Within r2SCAN0, trigonal SiGeC2 in P3m1, no. 156 (at 8 gigapascals) is found to have a calculated E_gap of 3.55 eV.